Calculated properties

Within HSE06 hybrid DFT, In1 O4 V1 (space group F$\bar{4}$3m, #216) is found to have a theoretical density of 2.446 g/cm3, a mean nearest-neighbour (NN) spacing of 1.741 Å, a lattice parameter a of 8.544 Å and an average In-site bond length (4 nearest neighbors) of 2.013 Å. As measured, In1 O4 V1 (phase not stated) has a density of 4.61 g/cm³ (crystalline phase).

Ag2 Fe1 S4 V1 (space group Amm2, #38) was studied in vdW-DF-C09 (remark: not the ground state; doubtful: it includes the strain energy of another functional's geometry), where its formation energy from the elements equals -0.42 eV per atom.

orthorhombic Cu$_{2}$GeSe$_{3}$ ((010) plane strained biaxially by -0.5%) was studied in r²SCAN+SOC, where its density of electronic states g(E) within roughly 0.2 eV on either side of the Fermi level equals 0.119 states/eV per atom.

Within SevenNet-0 (machine-learned potential), Ga1 O1 Sc2 Ti1 (space group P4/mmm, #123) (remark: doubtful: it relaxed to a cell whose proportions differ from the given one's by over 8%) is found to have a VRH shear modulus G of 52.47 GPa, a Young's modulus E in the Hill approximation of 133.3 GPa, an elastic constant C$_{11}$ of 207.8 GPa, an elastic constant C$_{12}$ of 50.32 GPa, an elastic constant C$_{13}$ of 50.45 GPa and an elastic constant C$_{33}$ of 159.0 GPa.

Within PBEsol+DMFT, Ba1 Mn2 Sb2 (space group I4/mmm, #139) (uniaxial strain ε = +3% along [100]) (remark: not the ground state) is found to have a largest lasting magnetic moment of any d shell in the paramagnetic regime of 3.554 Bohr magnetons and a largest instantaneous d-electron local moment of 3.682 Bohr magnetons.

TiSiO4 (space group I-4m2) was studied in rigid-ion Morse (force field), where its VRH shear modulus G equals 89.12 GPa, its Young's modulus E in the Hill approximation equals 236.1 GPa, its elastic constant C$_{11}$ equals 340.9 GPa, its elastic constant C$_{12}$ equals 208.9 GPa, its elastic constant C$_{13}$ equals 183.8 GPa and its elastic constant C$_{33}$ equals 239.5 GPa.

P1 Sc4 Se3 (space group Pm$\bar{3}$m, #221) ((111) plane strained biaxially by -2%) was studied in DFT (PBEsol) (remark: doubtful), where its density of electronic states g(E) within roughly 0.2 eV on either side of the Fermi level equals 0.443 states/eV per atom.

K2 Se4 Tl1 V1 (space group I$\bar{4}$2m, #121) was studied in HSE06 hybrid DFT (remark: without LO-TO splitting), where its highest optical phonon frequency at Γ equals 381 1/cm.

Within DFT (PBEsol), rock-salt YN (space group Fm-3m) (+3% uniaxial strain along [001], other dimensions held) (remark: without LO-TO splitting) is found to have a highest optical phonon frequency at Γ of 205 1/cm.

Lu2 Mn3 Ni1 Sn4 (space group C222, #21) was studied in DFT (PBEsol), where its density of electronic states g(E) within roughly 0.2 eV on either side of the Fermi level equals 0.894 states/eV per atom, its spin polarisation of the electronic states near the Fermi level equals -21.71 % and its highest spin moment of any atom equals 2.930 Bohr magnetons.

Within OFR2, Cu2 Ga1 Rh1 (space group P4/mmm, #123) (uniaxial strain ε = +2% along [110]) is found to have an average volume per atom of 12.6 A^3/atom.

B2 Nb1 W2 (space group P4/mbm, #127) was studied in DFT (PBEsol), where its density of electronic states g(E) within roughly 0.2 eV on either side of the Fermi level equals 0.506 states/eV per atom, its VRH shear modulus G equals 187.0 GPa, its Young's modulus E in the Hill approximation equals 468.2 GPa, its elastic constant C$_{11}$ equals 585.3 GPa, its elastic constant C$_{12}$ equals 156.4 GPa and its elastic constant C$_{13}$ equals 199.4 GPa.

Within optB88-vdW, Ca1 Se4 W1 (space group I4$_{1}$/a, #88) is found to have a formation energy from the elements of -0.79 eV per atom.

Within vdW-DF3-opt1, rock-salt MgTe ((111) plane strained biaxially by +1.5%) is found to have a strain energy per atom of 3.622 meV per atom and an avg. in-plane stress (+ = tension) of 1.458 GPa.

Within r2SCAN meta-GGA, B1 Ca2 Co2 Si1 (space group Immm, #71) ((100) plane strained biaxially by -1%) is found to have a lattice parameter a of 3.930 Å, a unit-cell edge length b of 5.956 Å, a lattice constant c of 8.963 Å, a theoretical density of 3.750 g/cm3, a mean nearest-neighbour (NN) spacing of 2.160 Å and a shortest B–neighbor distance in the first coordination shell of 1.801 Å.

Within DFT-LDA, Al1 Ti1 (space group P$\bar{6}$m2, #187) is found to have a density of electronic states g(E) within roughly 0.2 eV on either side of the Fermi level of 1.238 states/eV per atom and a Fermi velocity averaged over the Fermi surface of 2.945 10⁵ m/s.

Ge1 Mg1 V1 (space group P4/nmm, #129) was studied in HSE06 hybrid DFT, where its elastic constant C$_{33}$ equals 212.6 GPa, its elastic constant C$_{44}$ equals 56.89 GPa, its Poisson's ratio (Hill) equals 0.252, its longitudinal sound speed in the polycrystalline material equals 6.009 km/s, its transverse acoustic velocity v$_{T}$ in polycrystalline form equals 3.461 km/s and its elastic Debye temperature θ$_{D}$ equals 449.3 K.

Within DFT (PBEsol), Cd1 P4 Si2 Zn1 (space group I$\bar{4}$, #82) is found to have a mean high-frequency relative permittivity of 11.07 and a long-wavelength refractive index n$_{∞}$ averaged over polarisation directions of 3.328.

Al2 As1 Ga2 N3 (space group Cm, #8) was studied in MACE-MPA-0 (machine-learned potential) (remark: without LO-TO splitting), where its highest optical phonon frequency at Γ equals 610 1/cm.

Within r2SCAN meta-GGA, zinc-blende GaAs is found to have a Γ-point frequency of the computational cell's topmost phonon branch of 265.1 1/cm.

In1 Sb1 Sn1 (space group P3m1, #156) (uniaxial strain ε = -0.75% along [0001]) was studied in DFT (PBEsol) (remark: without LO-TO splitting), where its highest optical phonon frequency at Γ equals 121 1/cm.

Ta2W (space group I4/mmm) was studied in DFT (PBEsol), where its elastic Debye temperature θ$_{D}$ equals 253.1 K.

RbKTl2Br2Cl2 (space group P2/m) was studied in DFT-LDA, where its m$_{e}$* equals 0.41 m₀.

N2 Te1 Zr2 (space group P6$_{3}$/mmc, #194) ((0001) plane strained biaxially by +1%) was studied in rev-vdW-DF2, where its density of electronic states g(E) within roughly 0.2 eV on either side of the Fermi level equals 0.109 states/eV per atom.

W8NbMo (space group P-1) was studied in BEEF-vdW, where its density of electronic states g(E) within roughly 0.4 eV on either side of the Fermi level equals 0.463 states/eV per atom and its W$_{4}$Mo–W$_{4}$Nb mixing energy (I4/m endmembers as reference) equals -1.362 meV per atom.

Within HSE06 hybrid DFT, C2 Ge2 Mo3 Ti1 (space group P3m1, #156) is found to have an average volume per atom of 13.0 A^3/atom.

Within SevenNet-0 (machine-learned potential), Mo2 Nb1 Ta3 (space group P4/mmm, #123) (remark: without LO-TO splitting) is found to have a highest optical phonon frequency at Γ of 157 1/cm.

Within PET-OMAD-S (machine-learned potential), Hg4ZnSe2Te3 (space group Imm2) (remark: without LO-TO splitting) is found to have a highest optical phonon frequency at Γ of 183 1/cm.

Y3Se2SF3 (space group R32) was studied in r²SCAN+D3(BJ), where its mean high-frequency relative permittivity equals 5.715 and its long-wavelength refractive index n$_{∞}$ averaged over polarisation directions equals 2.391.

Within MACE-MPA-0 (machine-learned potential), O3 Sr1 Zn2 (space group Immm, #71) is found to have a bulk modulus K of 119 GPa.

Within DFT (PBEsol), Mn3CdN (space group Pm-3m) (on the lattice of Mn3ZnN) is found to have a magnetic moment per atom of 0.75 μ_B/atom.

Within AM05, Al1 In2 N4 Y1 (space group Pm, #6) (remark: doubtful: it includes the strain energy of another functional's geometry) is found to have a formation energy from the elements of -0.77 eV per atom.